First-principles data

- nickel orthotitanate (space group Fd-3m): r2SCAN+U energy gain ΔE of the lowest spin order identified, collinear or noncollinear, vs. the candidate's own order 0.0 meV per magnetic atom, energy gain of noncollinear order at fixed geometry 0.0 meV per magnetic atom, E(lowest collinear) − E(noncollinear) 0.0 meV per magnetic atom, stabilisation energy of non-coplanar magnetic order with respect to the lowest-energy planar or collinear order 0.0 meV per magnetic atom, energy of the FM state above the lowest magnetic order (collinear or noncollinear) 0.0 meV per magnetic atom, net magnetization per magnetic atom after relaxation of the spin directions 2.00 μ_B
- FeMnO6Sc2 (space group P31m): r2SCAN+U energy gain ΔE of the lowest spin order identified, collinear or noncollinear, vs. the candidate's own order 11.4 meV per magnetic atom, energy gain of noncollinear order at fixed geometry 12.6 meV per magnetic atom, angle between the closest noncollinear magnetic moments 120 deg, E(lowest collinear) − E(noncollinear) 11.4 meV per magnetic atom, stabilisation energy of non-coplanar magnetic order with respect to the lowest-energy planar or collinear order 0.0 meV per magnetic atom, energy of the FM state above the lowest magnetic order (collinear or noncollinear) 126 meV per magnetic atom
- FeMoO3 (space group P-31c): r2SCAN+U energy gain ΔE of the lowest spin order identified, collinear or noncollinear, vs. the candidate's own order 0.0 meV per magnetic atom, energy gain of noncollinear order at fixed geometry 0.0 meV per magnetic atom, E(lowest collinear) − E(noncollinear) 0.0 meV per magnetic atom, stabilisation energy of non-coplanar magnetic order with respect to the lowest-energy planar or collinear order 0.0 meV per magnetic atom, energy of the FM state above the lowest magnetic order (collinear or noncollinear) 350 meV per magnetic atom, magnetisation μ₀M with spins free to rotate 0.00 T
- Al3O24Ru4ScSr8 (space group Pm-3m): DFT-r2SCAN energy gain ΔE of the lowest spin order identified, collinear or noncollinear, vs. the candidate's own order 9.3 meV per magnetic atom, energy gain of noncollinear order at fixed geometry 5.3 meV per magnetic atom, angle between the closest noncollinear magnetic moments 111 deg, E(lowest collinear) − E(noncollinear) 5.3 meV per magnetic atom, stabilisation energy of non-coplanar magnetic order with respect to the lowest-energy planar or collinear order 1.5 meV per magnetic atom, energy of the FM state above the lowest magnetic order (collinear or noncollinear) 91 meV per magnetic atom
- NaFe3Zr2O9 (space group P-3c1): DFT-r2SCAN energy gain ΔE of the lowest spin order identified, collinear or noncollinear, vs. the candidate's own order 9.8 meV per magnetic atom, energy gain of noncollinear order at fixed geometry 19.9 meV per magnetic atom, angle between the closest noncollinear magnetic moments 120 deg, E(lowest collinear) − E(noncollinear) 9.8 meV per magnetic atom, stabilisation energy of non-coplanar magnetic order with respect to the lowest-energy planar or collinear order 0.0 meV per magnetic atom, energy of the FM state above the lowest magnetic order (collinear or noncollinear) 253 meV per magnetic atom
- MnO (space group P42/mnm): r2SCAN+U energy gain ΔE of the lowest spin order identified, collinear or noncollinear, vs. the candidate's own order 0.0 meV per magnetic atom, energy gain of noncollinear order at fixed geometry 0.0 meV per magnetic atom, E(lowest collinear) − E(noncollinear) 0.0 meV per magnetic atom, stabilisation energy of non-coplanar magnetic order with respect to the lowest-energy planar or collinear order 0.0 meV per magnetic atom, energy of the FM state above the lowest magnetic order (collinear or noncollinear) 126 meV per magnetic atom, magnetisation μ₀M with spins free to rotate 0.00 T
- In2IrO6 (space group P4_2/mnm): DFT-r2SCAN energy gain ΔE of the lowest spin order identified, collinear or noncollinear, vs. the candidate's own order 0.0 meV per magnetic atom, energy gain of noncollinear order at fixed geometry 0.0 meV per magnetic atom, E(lowest collinear) − E(noncollinear) 0.0 meV per magnetic atom, stabilisation energy of non-coplanar magnetic order with respect to the lowest-energy planar or collinear order 0.0 meV per magnetic atom, energy of the FM state above the lowest magnetic order (collinear or noncollinear) 18 meV per magnetic atom, magnetisation μ₀M with spins free to rotate 0.00 T
- Ba3CrFe3O18W3 (space group P3): r2SCAN+U energy gain ΔE of the lowest spin order identified, collinear or noncollinear, vs. the candidate's own order 10.3 meV per magnetic atom, energy gain of noncollinear order at fixed geometry 12.5 meV per magnetic atom, E(lowest collinear) − E(noncollinear) 9.2 meV per magnetic atom, stabilisation energy of non-coplanar magnetic order with respect to the lowest-energy planar or collinear order 0.0 meV per magnetic atom, energy of the FM state above the lowest magnetic order (collinear or noncollinear) 159 meV per magnetic atom
- CaMn3O4 (space group I-42m): DFT-r2SCAN energy gain ΔE of the lowest spin order identified, collinear or noncollinear, vs. the candidate's own order 18.1 meV per magnetic atom, energy gain of noncollinear order at fixed geometry 21.0 meV per magnetic atom, angle between the closest noncollinear magnetic moments 124 deg, E(lowest collinear) − E(noncollinear) 18.1 meV per magnetic atom, stabilisation energy of non-coplanar magnetic order with respect to the lowest-energy planar or collinear order 0.0 meV per magnetic atom, energy of the FM state above the lowest magnetic order (collinear or noncollinear) 221 meV per magnetic atom
- Ti3RuO8 (space group Cm): r2SCAN+U energy gain ΔE of the lowest spin order identified, collinear or noncollinear, vs. the candidate's own order 0.0 meV per magnetic atom, energy gain of noncollinear order at fixed geometry 0.0 meV per magnetic atom, E(lowest collinear) − E(noncollinear) 0.0 meV per magnetic atom, stabilisation energy of non-coplanar magnetic order with respect to the lowest-energy planar or collinear order 0.0 meV per magnetic atom, net magnetization per magnetic atom after relaxation of the spin directions 0.67 μ_B
- Cs3Fe3O16Ru4 (space group P-43m): r2SCAN+U energy gain ΔE of the lowest spin order identified, collinear or noncollinear, vs. the candidate's own order 0.0 meV per magnetic atom, energy gain of noncollinear order at fixed geometry 0.0 meV per magnetic atom, E(lowest collinear) − E(noncollinear) 0.0 meV per magnetic atom, stabilisation energy of non-coplanar magnetic order with respect to the lowest-energy planar or collinear order 0.0 meV per magnetic atom, energy of the FM state above the lowest magnetic order (collinear or noncollinear) 294 meV per magnetic atom, magnetisation μ₀M with spins free to rotate 0.07 T
- FeNaO14Os3Y3 (space group R-3m): r2SCAN+U energy gain ΔE of the lowest spin order identified, collinear or noncollinear, vs. the candidate's own order 0.0 meV per magnetic atom, energy gain of noncollinear order at fixed geometry 1.3 meV per magnetic atom, E(lowest collinear) − E(noncollinear) 0.0 meV per magnetic atom, stabilisation energy of non-coplanar magnetic order with respect to the lowest-energy planar or collinear order 0.0 meV per magnetic atom, energy of the FM state above the lowest magnetic order (collinear or noncollinear) 191 meV per magnetic atom, magnetisation μ₀M with spins free to rotate 0.00 T
- manganous sulfide (space group P-3m1): r2SCAN+rVV10 energy gain ΔE of the lowest spin order identified, collinear or noncollinear, vs. the candidate's own order 6.2 meV per magnetic atom, energy gain of noncollinear order at fixed geometry 5.2 meV per magnetic atom, angle between the closest noncollinear magnetic moments 60 deg, E(lowest collinear) − E(noncollinear) 6.0 meV per magnetic atom, stabilisation energy of non-coplanar magnetic order with respect to the lowest-energy planar or collinear order 0.0 meV per magnetic atom, energy of the FM state above the lowest magnetic order (collinear or noncollinear) 164 meV per magnetic atom
- CuFeO5Rh2 (space group P6_3/mmc): r2SCAN+U energy gain ΔE of the lowest spin order identified, collinear or noncollinear, vs. the candidate's own order 20.2 meV per magnetic atom, energy gain of noncollinear order at fixed geometry 24.9 meV per magnetic atom, angle between the closest noncollinear magnetic moments 120 deg, E(lowest collinear) − E(noncollinear) 20.2 meV per magnetic atom, stabilisation energy of non-coplanar magnetic order with respect to the lowest-energy planar or collinear order 0.0 meV per magnetic atom, energy of the FM state above the lowest magnetic order (collinear or noncollinear) 315 meV per magnetic atom
- Cu3O5Sr2 (space group Immm): r2SCAN+U energy gain ΔE of the lowest spin order identified, collinear or noncollinear, vs. the candidate's own order 0.0 meV per magnetic atom, energy gain of noncollinear order at fixed geometry 0.0 meV per magnetic atom, E(lowest collinear) − E(noncollinear) 0.0 meV per magnetic atom, stabilisation energy of non-coplanar magnetic order with respect to the lowest-energy planar or collinear order 0.0 meV per magnetic atom, magnetisation μ₀M with spins free to rotate 0.00 T, net magnetization per magnetic atom after relaxation of the spin directions 0.00 μ_B
- Cu3MnO9Rh4 (space group P-6m2): r2SCAN+U energy gain ΔE of the lowest spin order identified, collinear or noncollinear, vs. the candidate's own order 31.0 meV per magnetic atom, energy gain of noncollinear order at fixed geometry 21.3 meV per magnetic atom, E(lowest collinear) − E(noncollinear) 20.3 meV per magnetic atom
- MoO4W (space group Cmmm): r2SCAN+U energy gain ΔE of the lowest spin order identified, collinear or noncollinear, vs. the candidate's own order 0.0 meV per magnetic atom, energy gain of noncollinear order at fixed geometry 0.0 meV per magnetic atom, E(lowest collinear) − E(noncollinear) 0.0 meV per magnetic atom, stabilisation energy of non-coplanar magnetic order with respect to the lowest-energy planar or collinear order 0.0 meV per magnetic atom, energy of the FM state above the lowest magnetic order (collinear or noncollinear) 0.0 meV per magnetic atom, magnetisation μ₀M with spins free to rotate 0.66 T
- MgO6Ru2 (space group P4_2/mnm): DFT-r2SCAN energy gain ΔE of the lowest spin order identified, collinear or noncollinear, vs. the candidate's own order 0.0 meV per magnetic atom, energy gain of noncollinear order at fixed geometry 0.0 meV per magnetic atom, E(lowest collinear) − E(noncollinear) 0.0 meV per magnetic atom, stabilisation energy of non-coplanar magnetic order with respect to the lowest-energy planar or collinear order 0.0 meV per magnetic atom, energy of the FM state above the lowest magnetic order (collinear or noncollinear) 224 meV per magnetic atom, magnetisation μ₀M with spins free to rotate 0.00 T
- MnFeGa2Rh4O12 (space group P1): r2SCAN+U energy gain ΔE of the lowest spin order identified, collinear or noncollinear, vs. the candidate's own order 0.0 meV per magnetic atom, energy gain of noncollinear order at fixed geometry 0.0 meV per magnetic atom, E(lowest collinear) − E(noncollinear) 0.0 meV per magnetic atom, stabilisation energy of non-coplanar magnetic order with respect to the lowest-energy planar or collinear order 0.0 meV per magnetic atom, energy of the FM state above the lowest magnetic order (collinear or noncollinear) 43 meV per magnetic atom, magnetisation μ₀M with spins free to rotate 0.06 T
- MnO3Tc (space group R-3): r2SCAN+U energy gain ΔE of the lowest spin order identified, collinear or noncollinear, vs. the candidate's own order 0.0 meV per magnetic atom, energy gain of noncollinear order at fixed geometry 0.0 meV per magnetic atom, E(lowest collinear) − E(noncollinear) 0.0 meV per magnetic atom, stabilisation energy of non-coplanar magnetic order with respect to the lowest-energy planar or collinear order 0.0 meV per magnetic atom, energy of the FM state above the lowest magnetic order (collinear or noncollinear) 174 meV per magnetic atom, magnetisation μ₀M with spins free to rotate 0.41 T